Calculated properties

According to DFT-PBEsol, RbLi2YCl6 (R-3) (at 6 GPa) has a V/N of 22.8 Å3/atom.
At the r²SCAN+rVV10 level, orthorhombic Mn3WB8 (#69) shows a V/N of 8.4 Å3/atom.